DFT results

* ordinary Si–Si bond with additional S in the vicinity of the interface of SiO2 with (001) silicon (model 2), 1.9 Å from interface 1 on the Si side: TASK (remark: one site in one model; shallow levels aren't counted; the passivant doesn't stay bonded at the defect; the defect moves or rebonds away from this site) stable charge q for EV ≤ EF ≤ EC of Si 0.00 e
* V_O near the interfaces of a HfO2/SiO2 bilayer on Si(001), interface 1: SiO2 on upper Si(001) face, distance into amorphous SiO2: 2.2 Å, nearest neighbors of site: 2 Si: TASK (remark: one site in one model; shallow levels aren't counted) stable charge q for EV ≤ EF ≤ EC of Si 0.00 e